Computed values

Ta3TiMo2Pt2 [I4mm] by r²SCAN+SOC (remark: doubtful: it includes the strain energy of another functional's geometry) => formation energy -0.48 eV per atom